Compound  Space group  Theory  Result
CuPd2S4  Fd-3m  r²SCAN  mean Bader basin volume (Cu) 13.9 Å³; mean Bader basin volume (Pd) 14.0 Å³; mean Bader basin volume (S) 20.2 Å³
B2 HoZn  -  r²SCAN  nearest neighbours (Ho–Zn) 3.05 Å